Calculated properties

## TaMoRu4Pt2 (I4/mmm)
optPBE-vdW results
volume: 14.9 Å³/atom

## Ca3Cl8Sr (Pm-3m)
mBEEF results
volume: 26.8 Å³/atom

## Al4InPtY (P4/mmm)
r2SCAN+SOC results
volume: 19.1 Å³/atom

## HgK2Te2 (I4/mmm)
LDA results
volume: 40.4 Å³/atom

## Al2CoGa (Cmcm)
HSE06 results
volume: 13.9 Å³/atom

## Li3Nb3FeOs2Sn3 (Imm2)
r²SCAN results
volume: 15.4 Å³/atom

## Au4HfMg2Zr (P4/mmm)
LDA results
volume: 17.8 Å³/atom

## Pd5Hg (Cmmm)
MS-PBEl results
volume: 15.5 Å³/atom